{"compound": "In1 K1 Te2", "space_group": "I4/mcm, No. 140", "method": "r²SCAN+rVV10", "Young's modulus [GPa]": 34}
{"compound": "Al1 Mg1 Sc3", "space_group": "Cmcm, No. 63", "method": "r²SCAN+rVV10", "Young's modulus [GPa]": 104}
{"compound": "Ir3 Si1", "space_group": "I4/mcm, No. 140", "method": "DFT (r2SCAN)", "Young's modulus [GPa]": 326}
{"compound": "Al1 N1 O2 Zn2", "space_group": "Cmc2_1, No. 36", "method": "r²SCAN+rVV10", "Young's modulus [GPa]": 174}
{"compound": "Ag1 Cu1 Hg1 Se4 Sn1", "space_group": "I-4, No. 82", "method": "r²SCAN+rVV10", "Young's modulus [GPa]": 41}
{"compound": "K1 O6 Sr1 Ta2", "space_group": "P4/mmm, No. 123", "method": "r²SCAN+rVV10", "Young's modulus [GPa]": 298}